Simulation summary

Crystal; Space group; Case; Functional; Conduction band minimum below the vacuum level [eV]
HfZrO₄; Cmmm; (100) slab, slab thickness = 6.8 Å; PBE; 3.4